Calculated properties

Within r²SCAN with spin–orbit coupling, rhombohedral InS in R3m is found to have a thermoelectric power of the undoped crystal parallel to the a axis at 600 K of -892 μV K⁻¹ and an intrinsic Seebeck coefficient along the c axis at 600 K of 31 μV K⁻¹.
monoclinic Sn2PdIrLa in P2_1/m was studied in r²SCAN, where its abs(C_Q) for Ir equals 13.1 MHz and its highest NQR transition frequency for Ir equals 6.59 MHz.
monoclinic Np2TlK2O7 in Cc was studied in r²SCAN, where its formation energy from the elements equals -2.63 eV per atom.
Bi_Pb in monoclinic TiPbO3 in C2/c (at the defect's most favorable μ limit) was studied in r²SCAN with HSE06 band edges (remark: further charges may be stable), where its charge-state +1 formation energy (E_F at the VB maximum) equals -2.09 eV.
Within r²SCAN with spin–orbit coupling, orthorhombic MnBiCsSe3 in Cmcm is found to have a m_L(Mn) with the spin axis along [0.10 1 0] of 0.019 Bohr magnetons and a m_L(Mn) with the spin axis along [1 −0.01 0] of 0.017 Bohr magnetons.
trigonal ZrHg3Se2Br6 in P-3m1 was studied in r²SCAN+rVV10, where its principal component of the electric field gradient at the mercury site equals -52.3 ×10²¹ V/m², its electric field gradient asymmetry η at the mercury nucleus equals 0.15, its abs(C_Q) for Hg equals 490 MHz and its highest NQR transition frequency for Hg equals 246 MHz.
Cu_Sn in orthorhombic SnCdCu2S4 in Pmn2_1 was studied in HSE, where its charge-state transition level (-2/-1) referenced to the VBM equals 0.84 eV and its charge-state transition level (-2/-1) under the CBM equals 0.29 eV.
Within r²SCAN+rVV10, the 197Au Mössbauer spectrum of triclinic C18H16AuCl2N2P in P-1 is found to have a QS(Au) of -6.07 mm/s, a principal component of the electric field gradient at the gold site of -57.1 ×10²¹ V/m² and an electric field gradient asymmetry η at the gold nucleus of 0.13.
hexagonal In3PtMg3 in P6_3/mmc was studied in r²SCAN, where its principal component of the electric field gradient at the platinum site equals -4.98 ×10²¹ V/m² and its electric field gradient asymmetry η at the platinum nucleus equals 0.00.
orthorhombic ordered MnAs0.25P0.75 in Pmm2 was studied in r²SCAN, where its universal anisotropic index equals 0.33.
Within r²SCAN, the 193Ir Mössbauer spectrum of Cr2MnIrN in Pmm2 is found to have a QS(Ir) of 0.65 mm/s, a principal component of the electric field gradient at the iridium site of 4.10 ×10²¹ V/m² and an electric field gradient asymmetry η at the iridium nucleus of 0.44.
Holes in 6H-ZnSe in P63mc was studied in HSE06 with spin–orbit coupling, where its Seebeck coefficient (1e+19 cm⁻³ doping, 900 K) equals 445 μV K⁻¹ and its Seebeck coefficient (1e+21 cm⁻³ doping, 900 K) equals 108 μV K⁻¹.
the ZrTe2(0001)/PbCl2(101) interface was studied in r²SCAN+rVV10 with HSE06 band edges (remark: this method failed a lab check: a barrier's change between two metals on one substrate), where its Schottky barrier to the conduction band equals 1.59 eV.
cubic Cr2Al3Y3O12 in Ia-3d (temp. 300 K) was studied in r²SCAN+U, where its lattice thermal conductivity (k_L) equals 10 W/(m K), its lattice thermal conductivity κ_L for 100 nm grains equals 4.9 W/(m K) and its phonon thermal diffusivity equals 3.8 mm²/s.
trigonal Cr2YO6 in P-31m was studied in HSE, where its calculated E_gap equals 0.96 eV.
Within r²SCAN with spin–orbit coupling, tetragonal MnYSi in P4/nmm is found to have a magnetocrystalline anisotropy energy per unit volume of 0.28 MJ/m³ and a MCA energy of 0.10 meV per magnetic atom.
orthorhombic LiHSeO3 in P2_12_12_1 was studied in r²SCAN, where its one-dimensional rms displacement of Li atoms at 0 K equals 0.085 angstrom, its one-dimensional rms displacement of H atoms at 0 K equals 0.128 angstrom, its one-dimensional rms displacement of Se atoms at 0 K equals 0.046 angstrom and its one-dimensional rms displacement of O atoms at 0 K equals 0.071 angstrom.
V_Zn in LiNbO3-type SnZnO3 in R3c was studied in HSE (remark: further charges may be stable), where its charge-state transition level (+2/+3) referenced to the VBM equals 0.48 eV, its charge-state transition level (+1/+2) referenced to the VBM equals 1.00 eV and its charge-state transition level (+1/+2) under the CBM equals 2.14 eV.
Within HSE, Ge vacancy in Ag2HgGeTe2S2 in C2 is found to have a charge-state transition level (0/+2) referenced to the VBM of 0.52 eV and a charge-state transition level (0/+2) under the CBM of 0.34 eV.
Within r²SCAN, amorphous cobalt-iron-zirconium-boron (67 at.% Co, 11 at.% Fe, 11 at.% Zr and 11 at.% B) (remark: a learned potential made the glass; the density missed its lab check) is found to have a mean coordination by solid-angle shells of 12.280 and a mean bond length by solid-angle shells of 2.552 Å.
amorphous indium-tellurium-selenium (7 at.% In, 24 at.% Te and 69 at.% Se) was studied in r²SCAN+rVV10, where its formation energy equals -0.017 eV per atom.
Within r²SCAN with spin–orbit coupling, tetragonal Ni14CrV in P4/mmm is found to have an orbital moment of Cr for c-axis magnetisation of -0.001 Bohr magnetons and a Cr orbital magnetic moment (spin quantization axis along a) of 0.002 Bohr magnetons.
Within r²SCAN, orthorhombic GaRuFeCr in Imm2 is found to have a N(E_F) of 0.70 per eV per atom.
the Nb2O5(111)/SiO2(110) [I-42d] interface was studied in r²SCAN+rVV10 with HSE06 band edges (remark: this method missed its lab check), where its barrier height for electrons going from SiO2 to Nb2O5 equals -2.74 eV.